r2SCAN+rVV10 predicts that an As atom (bonded to 3 C) of gaseous trimethylarsine (AsMe3) (isolated molecule) has a bond distance R(As–C) of 1.97 angstrom.